Computed values

1. gaseous CuOCl: PBE0-D3(BJ)//ωB97X-D3(BJ) (remark: the singlet is spin-contaminated, so the true gap may be twice this) singlet energy relative to the triplet 36.9 kJ mol⁻¹